| formula | system | method | remark | result |
|---|---|---|---|---|
| F-covered α-cristobalite SiO₂(101) (F coverage = 4.9 nm⁻²) | N atom (bonded to 2 C and Si) of intact adsorbed SiMe2(NMe2)2, adsorption density 0.61 nm⁻² | r2SCAN ΔSCF on r2SCAN+rVV10 geometries | not checked against measurements | N 1s photoemission peak shift on the binding-energy scale, taking N coordinated to 2 C and one Si in vapor-phase SiMe2(NMe2)2 as zero 1.22 eV; N 1s core-electron binding-energy shift excluding final-state effects, relative to N coordinated by 2 C and Si in gas-phase SiMe₂(NMe₂)₂ 1.75 eV; final-state (FS) component of the N 1s core-electron binding energy shift from N coordinated by 2 C and one Si in gas-phase bis(dimethylamino)dimethylsilane (BDMADMS) -0.53 eV |
| surface-hydroxylated m-ZrO₂(1̄11) (4.5 OH_br/nm²) | N atom (bonded to 2 C and Hf, and to Zr of the surface; one of 2 alike) of intact adsorbed HfCp(NMe2)3, adsorption density 0.75 nm⁻² | r2SCAN ΔSCF on r2SCAN+rVV10 geometries | not checked against measurements; partly dissociated, with a bond stretched by over 18%; at best metastable, as a reacted form is lower; a bond of the surface opens | core-level shift of N 1s, referenced to N bonded to 2 C and Hf in isolated HfCp(NMe2)3, mean of 3 such atoms -0.37 eV; ΔBE_initial(N 1s) vs. N bonded to 2 C and Hf in gas-phase HfCp(NMe2)3, 3-atom mean 0.77 eV; ΔBE_FS(N 1s) vs. N bonded to 2 C and Hf in gas-phase CpHf(NMe2)3, averaged over 3 such atoms -1.14 eV |
| amorphous HfO₂ with 6.7 OH groups/nm² | N atom (in C8H24N4Ta; bonded to 2 C and Ta; one of 3 alike) of the adsorbed product of the step O-H* + Ta(NMe2)5 → O-Ta(NMe2)4* + HNMe2, adsorption density 0.84 nm⁻² | r2SCAN ΔSCF on r2SCAN+rVV10 geometries | not checked against measurements; one small patch, and a learned potential made the glass; the product may have lower forms | ΔBE(N 1s) referenced to N with 2 C neighbors and one Ta neighbor in gaseous Ta(NMe2)5, 5-atom average -0.14 eV; initial state contribution to the N 1s XPS shift relative to N bonded to 2 C and Ta in Ta(NMe2)5 vapour, mean of 5 such atoms 0.73 eV; screening part of the nitrogen 1s chemical shift, ref. N bound to 2 C and Ta in gaseous PDMAT, averaged over 5 such atoms -0.87 eV |
| Si₃N₄ on (111) silicon | N atom (bonded to 3 Si at 1.76 to 1.77 Å; 3.4 Å from the defect's centre; 0.7 Å into the amorphous Si3N4 from the interface) at an N vacancy (charge 0; spin moment 1 μB; 1.2 Å into the amorphous Si3N4 from the interface) in a stack | r2SCAN ΔSCF on HSE06 geometries | atoms' shifts narrowly missed their lab check; one small model of the interface; the mean of any spin-split line | core-level shift (CLS) of N 1s from its mean binding energy inside the pristine (defect-free) amorphous Si₃N₄ -0.41 eV |
| clean Ge(100)-p(2×2) surface with asymmetric dimers | N atom (bonded to 2 H and N) of intact adsorbed N2H4, adsorption density 0.78 nm⁻² | r2SCAN ΔSCF on r2SCAN+rVV10 geometries | not checked against measurements; less sure, as electrons probably drifted into a level that the hole pulls down | ΔBE(N 1s) vs. N bonded to 2 H and N in N₂H₄(g) -0.61 eV; final-state contribution to the N 1s core-level shift relative to N bonded to 2 H and N in gas-phase N₂H₄ -2.60 eV |
| β-Si₃N₄(0001) slab terminated by 6.0 NH₂ and 6.0 NH per square nanometer of surface | N atom (in C7H14HfN3; bonded to 2 C and Hf; accepting an H bond from N) of the adsorbed product of the step N-Hf(C5H5)(NMe2)2* + N2H4 → N-Hf(C5H5)(NMe2)(NHNH2)* + HNMe2 (earlier: HfCp(NMe2)3 binds at N-H and loses NMe2 as HNMe2), adsorption density 0.67 nm⁻² | r2SCAN ΔSCF on r2SCAN+rVV10 geometries | not checked against measurements; the product may have lower forms | core-level shift of N 1s, referenced to N bonded to 2 C and Hf in isolated HfCp(NMe2)3, mean of 3 such atoms -1.23 eV; ΔBE_initial(N 1s) vs. N bonded to 2 C and Hf in gas-phase HfCp(NMe2)3, 3-atom mean -0.43 eV; ΔBE_FS(N 1s) vs. N bonded to 2 C and Hf in gas-phase CpHf(NMe2)3, averaged over 3 such atoms -0.80 eV |
| Si₃N₄/Al₀.₂₅Ga₀.₇₅N stack with interfaces on the polar Al₀.₂₅Ga₀.₇₅N faces | N atom (bonded to 1 H at 1.03 Å, 2 Si at 1.90 to 1.91 Å and 1 Ga at 2.12 Å; 4.0 Å from the defect's centre; 1.4 Å into the amorphous Si3N4 from the interface at the metal face (0001) of Al0.25Ga0.75N) at a Ga dangling bond (backed by three N) (charge +1; 1.1 Å into the Al0.25Ga0.75N from the interface at the metal face (0001) of Al0.25Ga0.75N) in a stack | PBEsol ΔSCF on HSE06 geometries | atoms' shifts narrowly missed their lab check; one small model of the interface | N 1s binding energy shift with respect to the same atom without the defect 0.44 eV; N 1s chemical shift due to initial-state effects, relative to the same atom in the defect-free system 0.43 eV; ΔEB^final(N 1s), screening term only, vs. the same atom without the defect 0.01 eV |
| wurtzite gallium nitride | scandium–fluorine complex (Sc_Ga–Fᵢ), charge -1, atom: N with 3 Ga at 1.90 to 1.97 Å and 1 Sc at 2.11 Å, 2.1 Å from the defect | HSE06 ΔSCF on r2SCAN geometries | such values missed their lab check | N 1s XPS chemical shift relative to the defect-free host -1.13 eV |